Calculated properties

[r²SCAN+D3(BJ)] tantalum oxide tribromide (Aem2): volume per atom = 32.6 A^3/atom
[PET-OMAD-S (machine-learned potential)] CaVCrB6 (Imm2): volume per atom = 9.2 A^3/atom
[SG4] Ca8Pt (Fm-3m): volume per atom = 38.2 A^3/atom
[PET-OMat-S (machine-learned potential)] Ba2NiF6 (P-3m1): volume per atom = 15.0 A^3/atom